ordered In₂.₅Ga₀.₅Sn (Pbam) / r2SCAN meta-GGA / width of hyperbolic range 0.00 eV / mean interband ε2 from 800 to 2500 nm 87
ordered Mg₁.₅Zn₄.₅Cu (Immm) / r2SCAN meta-GGA / width of hyperbolic range 0.00 eV / mean interband ε2 from 800 to 2500 nm 69